Computed values

We ran HSE06 on r2SCAN geometries on an La atom dissolved interstitially in amorphous MgAl<sub>2</sub>O<sub>4</sub> (net charge +3, mean of the cells) (remark: not checked against measurements; a learned potential made the glass; a lower path may be missing) and found that its migration barrier over 10 Å from the lowest-energy site is 4.30 eV.
We ran HSE06 on r2SCAN geometries on an added rhodium atom in amorphous SiO<sub>2</sub> with OH/Si = 1/6 (net charge 0, mean of the cells) (remark: not checked against measurements; the glass is a bond-switching model; a lower path may be missing) and found that its migration barrier over 10 Å from the lowest-energy site is 1.59 eV.
When an added Sn atom in a-SiCN:H (H content 21 at.%) (net charge 0, mean of the cells) is calculated with HSE06 on r2SCAN geometries (remark: not checked against measurements; the glass is a bond-switching model; the guest binds to a flaw of the glass in some cells; a lower path may be missing; the glass settles at the lowest site, which raises the barrier), the migration barrier over 10 Å from the lowest-energy site is 3.40 eV.
When an interstitial Ir solute atom in amorphous Si:H with c_H = 10 at.% (net charge 0, mean of the cells) is calculated with HSE06 on r2SCAN geometries (remark: not checked against measurements; a learned potential made the glass; a lower path may be missing; a saddle is unconfirmed), the migration barrier over 10 Å from the lowest-energy site is 2.34 eV.
When an Co atom dissolved interstitially in amorphous As<sub>2</sub>Se<sub>3</sub> (net charge +1, mean of the cells) is calculated with PBEsol on r2SCAN geometries (remark: the same calculation in r2SCAN missed its lab check; a learned potential made the glass; the guest binds to a flaw of the glass in some cells; a lower path may be missing), the migration barrier over 10 Å from the lowest-energy site is 1.05 eV.
We ran HSE06 on r2SCAN geometries on an extra Rh atom in amorphous CaMgSi2O6 (charge 0, mean over cells) (remark: not checked against measurements; a learned potential made the glass; a lower path may be missing) and found that its migration barrier over 10 Å from the lowest-energy site is 1.89 eV.
When an Ge atom dissolved interstitially in amorphous Ta<sub>3</sub>N<sub>5</sub> (net charge +4, mean of the cells) is calculated with r2SCAN+rVV10 on r2SCAN geometries (remark: not checked against measurements; a learned potential made the glass; a lower path may be missing), the migration barrier over 10 Å from the lowest-energy site is 4.79 eV.
When an K atom dissolved interstitially in amorphous Ta<sub>3</sub>N<sub>5</sub> (net charge +1, mean of the cells) is calculated with HSE06 on r2SCAN geometries (remark: not checked against measurements; a learned potential made the glass; a lower path may be missing; the glass settles at the lowest site, which raises the barrier), the migration barrier over 10 Å from the lowest-energy site is 5.91 eV.
When an added silver atom in amorphous SiO<sub>2</sub> with OH/Si = 1/6 (net charge +1, mean of the cells) is calculated with DD-PBE0 on r2SCAN geometries (remark: not checked against measurements; the glass is a bond-switching model), the migration barrier over 10 Å from the lowest-energy site is 0.61 eV.
When an Rh atom dissolved interstitially in amorphous Na<sub>2</sub>Si<sub>2</sub>O<sub>5</sub> (net charge 0, mean of the cells) is calculated with DFT (r2SCAN) (remark: not checked against measurements; a learned potential made the glass), the migration barrier over 10 Å from the lowest-energy site is 1.63 eV.
We ran DD-PBE0 on r2SCAN geometries on an Ag atom dissolved interstitially in amorphous GeSe (net charge +1, mean of the cells) (remark: not checked against measurements; a learned potential made the glass) and found that its migration barrier over 10 Å from the lowest-energy site is 0.58 eV.
We ran DD-PBE0 on r2SCAN geometries on an extra Rh atom in amorphous Ga2O3 (charge +2, mean over cells) (remark: not checked against measurements; a learned potential made the glass; may be too low, as a lower state was found) and found that its migration barrier over 10 Å from the lowest-energy site is 3.41 eV.
When an Ca atom dissolved interstitially in amorphous La<sub>2</sub>Si<sub>2</sub>O<sub>7</sub> (net charge +2, mean of the cells) is calculated with HSE06 on r2SCAN geometries (remark: not checked against measurements; a learned potential made the glass), the migration barrier over 10 Å from the lowest-energy site is 2.18 eV.
We ran HSE06 on r2SCAN geometries on an Ag atom dissolved interstitially in amorphous ZrSiO<sub>4</sub> (net charge +1, mean of the cells) (remark: not checked against measurements; a learned potential made the glass) and found that its migration barrier over 10 Å from the lowest-energy site is 1.66 eV.
We ran PBEsol on r2SCAN geometries on an extra Al atom in organosilicate glass (SiCOH) with CH2 as a quarter of its bridges (charge 0, mean over cells) (remark: not checked against measurements; the glass is a bond-switching model) and found that its migration barrier over 10 Å from the lowest-energy site is 1.87 eV.
When an Ni atom dissolved interstitially in amorphous ZrO<sub>2</sub> (net charge +2, mean of the cells) is calculated with PBEsol on r2SCAN geometries (remark: not checked against measurements; a learned potential made the glass; a lower path may be missing; an electronic state is unsure), the migration barrier over 10 Å from the lowest-energy site is 2.51 eV.
We ran DD-PBE0 on r2SCAN geometries on an extra Pd atom in hydrogenated amorphous silicon nitride (SiN:H) with 20% H (charge 0, mean over cells) (remark: not checked against measurements; the glass is a bond-switching model; the guest binds to a flaw of the glass in some cells) and found that its migration barrier over 10 Å from the lowest-energy site is 1.30 eV.
When an W atom dissolved interstitially in amorphous Ta<sub>3</sub>N<sub>5</sub> (net charge +6, mean of the cells) is calculated with DFT (r2SCAN) (remark: not checked against measurements; a learned potential made the glass; a saddle is unconfirmed; a lower path may be missing; the glass settles at the lowest site, which raises the barrier), the migration barrier over 10 Å from the lowest-energy site is 8.31 eV.
When an Mo atom dissolved interstitially in amorphous Na<sub>2</sub>Si<sub>2</sub>O<sub>5</sub> (net charge +2, mean of the cells) is calculated with r2SCAN+rVV10 on r2SCAN geometries (remark: not checked against measurements; a learned potential made the glass; a lower path may be missing), the migration barrier over 10 Å from the lowest-energy site is 2.36 eV.
We ran HSE06 on r2SCAN geometries on an extra Rh atom in amorphous Si2N2O (charge 0, mean over cells) (remark: not checked against measurements; a learned potential made the glass; the guest binds to a flaw of the glass in some cells; a lower path may be missing) and found that its migration barrier over 10 Å from the lowest-energy site is 2.35 eV.
We ran r2SCAN+rVV10 on r2SCAN geometries on an extra Ag atom in porous organosilicate dielectric (SiCOH) with 2 CH3 : 3 Si (net charge +1, mean of the cells) (remark: not checked against measurements; the glass is a bond-switching model; a lower path may be missing) and found that its migration barrier over 10 Å from the lowest-energy site is 0.79 eV.
We ran DFT (r2SCAN) on an excess Sn atom in a SiC:H dielectric with 42% H (net charge 0, mean of the cells) (remark: not checked against measurements; the glass is a bond-switching model; a lower path may be missing) and found that its migration barrier over 10 Å from the lowest-energy site is 2.77 eV.
When an In atom dissolved interstitially in amorphous LaAlO<sub>3</sub> (net charge +3, mean of the cells) is calculated with DD-PBE0 on r2SCAN geometries (remark: not checked against measurements; a learned potential made the glass; a lower path may be missing), the migration barrier over 10 Å from the lowest-energy site is 3.44 eV.
We ran DFT (r2SCAN) on an extra Ag atom in amorphous Zr2Al2O7 (charge +1, mean over cells) (remark: not checked against measurements; a learned potential made the glass) and found that its migration barrier over 10 Å from the lowest-energy site is 2.37 eV.
When an extra Rh atom in amorphous ZrSiO4 (charge +1, mean over cells) is calculated with DD-PBE0 on r2SCAN geometries (remark: not checked against measurements; a learned potential made the glass; an electronic state is unsure), the migration barrier over 10 Å from the lowest-energy site is 1.87 eV.
When a single interstitial Sn atom in a-SiOCN:H with 11% H (net charge 0, mean of the cells) is calculated with PBEsol on r2SCAN geometries (remark: not checked against measurements; the glass is a bond-switching model; a lower path may be missing), the migration barrier over 10 Å from the lowest-energy site is 2.64 eV.
When a single Mo interstitial in amorphous SiOₓ, x = 1.5 (net charge 0, mean of the cells) is calculated with DD-PBE0 on r2SCAN geometries (remark: not checked against measurements; the glass is a bond-switching model; an electronic state is unsure), the migration barrier over 10 Å from the lowest-energy site is 3.70 eV.
When an W atom dissolved interstitially in amorphous GeSe (net charge 0, mean of the cells) is calculated with HSE06 on r2SCAN geometries (remark: not checked against measurements; a learned potential made the glass; a saddle is unconfirmed; a lower path may be missing), the migration barrier over 10 Å from the lowest-energy site is 3.47 eV.
We ran DFT (r2SCAN) on an extra Mg atom in amorphous Nb2O5 (charge +2, mean over cells) (remark: not checked against measurements; a learned potential made the glass) and found that its migration barrier over 10 Å from the lowest-energy site is 1.63 eV.